Simulation summary

We ran r²SCAN+rVV10 on non-polar orthorhombic (Pbcn) HfO2 with Ta on 3.12% of the cation sites and N on 1.56% of the anion sites (stress-free, one quasi-random Hf31TaO63N cell) (remark: not checked against measurements) and found that its E − E_Pca2_1 is 60.3 meV per formula unit. When a surface N atom (bonded to 3 Si; 2.4 Å below the surface's top heavy atom; one of 12 alike) of β-Si3N4(10-10) (4.5 NH2/nm², 4.5 NH/nm²) is calculated with r²SCAN on r²SCAN+rVV10 geometries, the N Bader charge (ground state) is -2.31 e and the final-state Bader charge of N, including the core-hole charge is -1.71 e. When an O atom (bonded to 2 In and 1 Ga at 1.87 to 2.15 Å) in amorphous InGaO_x (In/Ga = 1/2) (undefected host, quenched structure no. 2) is calculated with r²SCAN with semicore states (remark: such values missed their lab check; a learned potential made the glass), the electric quadrupole coupling constant C_Q of the O-17 nucleus is 4.15 MHz. When a Ga atom (bonded to 5 O at 1.90 to 1.99 Å) in amorphous In-Ga-Zn oxide (In:Ga:Zn = 2:1:2) (defect-free, quenched sample 4) is calculated with LAK on r²SCAN geometries (remark: such values missed their lab check; a learned potential made the glass; the sign means little, as η is near 1), the C_Q(⁷¹Ga) is 7.9 MHz. When a free pair of neutral helium atoms (lowest-energy spin-unrestricted solution found) is calculated with scalar-relativistic MP2 (remark: unlike r2SCAN's), the net unpaired electron count at an internuclear distance of 0.35 Å is 2. We ran scalar-relativistic Hartree-Fock on the isolated neutral Na–S diatomic system (lowest-energy spin-unrestricted solution found) (remark: unlike r2SCAN's) and found that its net unpaired electron count at an internuclear distance of 0.125 Å is 1, its net unpaired electron count at an internuclear distance of 0.15 Å is 1, its net unpaired electron count at an internuclear distance of 0.25 Å is 1 and its net unpaired electron count at an internuclear distance of 0.45 Å is 3. When the GeH2(GeH3)-GeH3 + ClO⁻ reaction (aqueous Ge-Ge oxidation, cluster model of Ge) (concerted oxidation with 3 additional explicit waters, etchant concentration 1 mol L⁻¹) is calculated with r²SCAN-D4/SMD//B3LYP-D4 (remark: this method missed its lab check; ωB97M-V's barriers for Ge and SiGe are far above those from measured etch rates), the Gibbs free energy barrier at 25 °C (largest rise from the reactants or any preceding minimum) is 83.7 kJ mol⁻¹ and the base-10 logarithm of the per-bond Eyring rate in s⁻¹ at 25 °C and an etchant concentration of 1 mol L⁻¹ is -1.9. When interstitial H in amorphous InGaZnO4 (charge -1, as a hydroxyl whose O is bonded to Zn at 2.08 Å, In at 2.11 Å, Zn at 2.16 Å, with the next O 1.61 Å from H) is calculated with r2SCAN meta-GGA (remark: a learned potential made the glass; this method's wavenumbers just missed their lab check), the harmonic wavenumber of the O–H stretching mode is 2926 cm⁻¹, the oxygen–hydrogen bond length is 1.006 angstrom and the H Bader charge is 0.62 e. We ran r²SCAN+rVV10 on a 5-atom Rh cluster on α-cristobalite SiO2(101) with 4.9 Cl per nm² (lowest flat-lying form) (remark: the flat form isn't level) and found that its closest Rh···Rh contact within the cluster is 2.32 angstrom, its minimum distance to surface Cl atoms is 2.45 angstrom, its net Bader charge of the cluster is 0.07 e, its Σm_Hirshfeld over the cluster atoms (spin only) is 5.1 μB and its adhesion energy relative to the free cluster frozen in its supported geometry (positive = bound) is 1.52 eV. We ran transition-state theory on HSE06-D3(BJ)//r²SCAN+rVV10 on the reaction H* + H* → H2(g) (recombinative desorption) at the two atoms of one dimer (Ge-H and Ge-H) on H-covered Ge(001)-2×1 (2.56 nm² cell) (remark: r2SCAN+rVV10 missed its lab check on barriers) and found that its log10 of the rate constant in s⁻¹ at 300 °C is -4.8, its log10 of the rate constant in s⁻¹ at 400 °C is -2.0 and its log10 of the rate constant in s⁻¹ at 500 °C is 0.0. When isolated Pt atom on free-standing monolayer 1H-MoS2 stretched biaxially by 6%, with two closest-spaced S vacancies on opposite faces (adsorption site, 79-atom periodic sheet) is calculated with HSE06+rVV10 on r²SCAN+rVV10 geometries (remark: the spin state depends on the k-mesh), the HOMO energy referenced to vacuum at the atom-bearing face is -6.16 eV and the bottom empty electronic level, measured from the vacuum level on the side where the atom sits is -5.51 eV. We ran RPBE//rev-vdW-DF2 on the reaction Al(Me-amd)* → Al* + Me-amd* on Al/Ir-terminated IrAl(110) (Me-amd: N,N'-dimethylacetamidinate) (remark: this method puts whole depositions too far uphill) and found that its ΔE_r (each adsorbed species calculated separately) is 1.64 eV. We ran r2SCAN meta-GGA on an O atom (bonded to 2 Ga and 1 Zn; 3.76 Å from the defect) at interstitial H (charge +1; as a hydroxyl; nearest metals Ga at 2.3 Å, Zn at 2.5 Å, Zn at 2.9 Å, In at 3.0 Å and In at 3.1 Å) in amorphous indium gallium zinc oxide with an atomic ratio of In:Ga:Zn = 2:2:1 (remark: such values missed their lab check; a learned potential made the glass) and found that its electric quadrupole coupling constant C_Q of the O-17 nucleus is 5.07 MHz and its EFG asymmetry parameter η is 0.33. When Fe on Al's site in α-Al2O3 (R-3c) (net spin 2 μB at charge +1 and 3 μB at charge 0, in a metastable form at charge 0) is calculated with r2SCAN meta-GGA (remark: a lower electronic state was found), the configuration-coordinate difference ΔQ between the q = +1 and q = 0 equilibrium geometries is 1.25 amu^½ Å and the largest atom displacement on changing charge state, +1/0 is 0.15 angstrom. We ran HSE06 + transition-state theory with a kT/h prefactor on a Si dangling bond, Si_3 backbonds, near the SiO2/Si0.75Ge0.25(001) interface with Si0.75Ge0.25 pseudomorphic to Si (0.8 Å into the Si0.75Ge0.25 from interface 2, total charge +1, reaction: Si-H + H in a bond of the channel → bare Si + H2) (remark: one path at one site in one model; the H2 is bound to the site; the reactants have a lower arrangement; this method missed its lab check) and found that its lg(k_f/s⁻¹), ZPE-corrected, at 125 °C is 3.0 and its lg(k_f/s⁻¹), ZPE-corrected, at 400 °C is 7.3. When an extra Ta atom in amorphous TiSi (relaxed from the largest voids, mean over sites) is calculated with r2SCAN meta-GGA (remark: this method missed its lab check; a learned potential made the glass; single hops understate the barrier to diffusion), the min E_m (single hop) is 1.40 eV and the formation energy of the saddle-point configuration of the lowest-barrier hop, with μ_Ta = E(bulk Ta) is 1.20 eV. When an O atom (of a hydroxyl; neighbours Zn at 2.13 Å (which has 4 O), In at 2.19 Å (6 O), In at 2.20 Å (6 O); H at 1.010 Å; 1.01 Å from the defect) at interstitial H (charge +1; as a hydroxyl; nearest metals Zn at 2.4 Å, Zn at 2.6 Å, In at 2.6 Å, In at 2.8 Å and In at 3.0 Å) in amorphous InZnO_x (In/Zn = 1/1) (1 eV broadening applied, energy calibrant: measured ZnO peak) is calculated with r²SCAN with a full core hole (remark: such values missed their lab check; a learned potential made the glass), the O K-edge XANES onset energy at σ = 0.25 Mb is 533.09 eV, the center of gravity of the O K-edge absorption from 528 to 548 eV is 539.49 eV, the location of the 1st of 3 maxima in the O K-edge absorption cross-section is 534.8 eV, the absorption peak position E_peak at the O K edge (peak 2 of 3) is 536.8 eV and the energy position of peak 3 of 3 in the O K-edge absorption spectrum is 540.4 eV. When an isolated pair of neutral Mg and S atoms (lowest electronic state found, relative to the separate atoms) is calculated with scalar-relativistic ωB97M-V (remark: not checked against measurements), the pair interaction energy at an interatomic distance of 1.5 Å is 5.717 eV, the pair interaction energy at an interatomic distance of 1.6 Å is 2.677 eV, the pair interaction energy at an interatomic distance of 1.8 Å is -0.697 eV and the pair interaction energy at an interatomic distance of 2 Å is -1.887 eV. When reacted MeCHO (turned into C2H5O (with H from the slab, on Ru)) on ruthenium (0001) bearing a complete H adlayer in the fcc positions (coverage = 0.99/nm2) is calculated with r²SCAN on r²SCAN+rVV10 geometries (remark: other products may be lower), the adsorbate-modified work function is 4.32 eV. When HfBi2 (Pnnm) (r2SCAN-optimized geometry with lattice parameters c < a < b) is calculated with HSE06 hybrid DFT (remark: without dispersion, so weakly bound layers or chains may lie too far apart), the ρ₀λ product along a (constant mean free path approximation) is 131 ×10⁻¹⁶ Ω m², the ρλ along the b axis at constant λ is 61.8 ×10⁻¹⁶ Ω m², the ρλ along the c axis at constant λ is 64.5 ×10⁻¹⁶ Ω m² and the ρ×λ figure of merit (constant mean free path, from the isotropic average of the conductivity tensor) is 76.3 ×10⁻¹⁶ Ω m². We ran r2SCAN meta-GGA on an In atom (bonded to 6 O; 2.53 Å from the defect) at interstitial H (charge +1; as a hydroxyl; nearest metals Zn at 2.4 Å, Zn at 2.4 Å, Zn at 2.4 Å, In at 2.5 Å and In at 2.7 Å) in amorphous InZnO_x (In/Zn = 1/3) (remark: not checked against measurements; a learned potential made the glass; without the cell's charged background, about 0.2 eV higher per unit of positive charge; with the core hole its sign may differ) and found that its In 1s XPS binding energy shift (initial-state approximation) referenced to the mean of all In sites in the defect-free film is 0.17 eV and its In 1s binding energy shift in the initial-state approximation, relative to the same atom without the defect is 0.11 eV. When the etch step (*Ge)2(*SiH)GeH + HF(g) + H2O(g) → (*Ge)2(*SiH)GeF + H2(g) + H2O(g) (HF replacing H, with H2O as the proton's relay) on Si0.5Ge0.5(100)-(2×1) slab with every dimer atom bonded to a single H (cell area 1.22 nm²) is calculated with r²SCAN+rVV10 (remark: one random arrangement of the alloy), the interatomic Ge-F distance in the activated complex (bond made by the reaction) is 2.05 angstrom, the interatomic O-H distance in the activated complex (bond made by the reaction) is 1.02 angstrom, the H-H distance at the transition state (a bond that the reaction forms) is 0.93 Å, the interatomic F-H distance in the activated complex (bond cleaved by the reaction) is 1.47 angstrom, the interatomic O-H distance in the activated complex (bond cleaved by the reaction) is 1.34 angstrom and the interatomic Ge-H distance in the activated complex (bond cleaved by the reaction) is 1.80 angstrom. When AlN (wurtzite), Ca content 8.33% and Si content 8.33% of cation sites ((0001) film, ε_xx = ε_yy = +2%, single SQS cell (Al40Ca4Si4N48)) is calculated with r2SCAN meta-GGA (remark: not checked against measurements), the lattice parameter a is 3.208 angstrom and the lattice constant c is 4.972 angstrom. We ran PBEsol on HSE06 geometries on silicon substituting for zirconium (SiZr) in m-zirconium(IV) oxide (charge -1, spin 1/2, about C1 symmetry, nucleus: Zr with 7 O at 2.04 to 2.28 Å, 3.46 Å from the atom with the most spin) (remark: the isotropic part lacks core polarization) and found that its Zr-91 spin-dipolar hyperfine constant A_dip (A∥ = A_iso + 2A_dip) is -1.27 MHz. We ran r²SCAN with HSE06 band edges + a hydrogenic model with r²SCAN's band mass on zirconium substituting for zinc (ZrZn) in zinc monoxide (remark: less sure for a partly filled d or f shell; the host's gap may be too narrow) and found that its trap level E_t − E_v (1+/2+) is 2.41 eV, its trap depth E_c − E_t (1+/2+) is 0.13 eV, its trap level E_t − E_v (0/1+) is 2.51 eV and its trap depth E_c − E_t (0/1+) is 0.03 eV. We ran ωB97M-V//ωB97X-D3(BJ) on the unimolecular decomposition AuF2⁻ → F⁻ + AuF in vacuum (remark: not checked against measurements; includes a large, rough spin-orbit shift) and found that its dissociation energy at 0 K is 3.87 eV. When O* on Ir(111) with 1.9 pre-adsorbed CH2CHCH2* per nm² (A = 1.03 nm²) is calculated with rev-vdW-DF2, the q_ads (Bader) is -0.80 e, the change in surface work function after adsorption is 0.10 eV and the harmonic ν_max of the adsorbate is 488 cm⁻¹. We ran HSE06 (partly with r²SCAN force constants) + T-matrix and Boltzmann transport on S on P's site in zinc-blende InP (F-43m) (charge +1, no free-carrier scattering, 1e20 defects/cm³) (remark: the same calculation in r2SCAN missed its lab check on dopants that give free carriers; the defect's scattering is probably a little low) and found that its κ_lat at 300 K with the defect modeled as a pure force-constant perturbation is 50.4 W/(m·K). We ran r2SCAN meta-GGA on wurtzite Ga0.75Sc0.25N alloyed with B at 4.17% of the cation sites (zero stress, single Ga34Sc12B2N48 SQS, homogeneous polarization switching via the nonpolar h-BN-like phase) and found that its switched charge density along c divided by two (P_s) is 121.9 μC/cm². When the reaction O-[C4H12NSi]* + MoO2Cl2 → O-MoOCl2(O[C4H12NSi])* at a full inhibitor layer of bis(dimethylamino)dimethylsilane (bound by SiMe2(NMe2)2 + H* → SiC4H12N* + C2H7N; 2.0 per nm²) on amorphous TiO2 with 4.1 OH/nm² (supercell area of 1.46 nm²) is calculated with r²SCAN+rVV10 (remark: not checked against measurements; one patch of a glass that a learned potential made), the ΔE‡ relative to the separated reactants is -0.18 eV, the ΔE‡ (from the adsorbed state) is 1.01 eV and the reaction energy to the adsorbed products, relative to the separated reactants is -1.08 eV. We ran HSE06 (partly with r²SCAN force constants) + T-matrix and Boltzmann transport on bromine substituting for carbon (BrC) in β-carborundum (+3 charge state, 1 × 10²⁰ defects per cm³, at 300 K within the relaxation time approximation, excluding scattering by free carriers) (remark: the same calculation in r2SCAN missed its lab check on dopants that give free carriers; the defect's scattering is probably a little low; may not be converged in the phonon mesh; from a small supercell, whose images affect the defect strongly) and found that its frequency up to which the spectral thermal conductivity integrates to 50% of κ_lat is 2.0 THz and its phonon mean free path at 50% cumulative thermal conductivity is 2600 nm. We ran r²SCAN on r²SCAN+rVV10 geometries on a Cl atom (bonded to Hf; accepting an H bond from O; one of 4 alike) of intact adsorbed HfCl4 on (111)-oriented TiN with O on every N site of the next growth layer and H attached to one of every three such O atoms (coverage = 1.08/nm2) (remark: an idealized termination) and found that its Cl Bader charge (ground state) is -0.63 e, its final-state Bader charge of Cl, including the core-hole charge is 0.04 e, its extra electrons in the adsorbate's Bader volumes with the core hole relative to the ground state (overestimate of charge transfer) is 0.41 and its range of initial-state Cl 2p3/2 core-level shifts among like atoms (max − min) is 0.38 eV.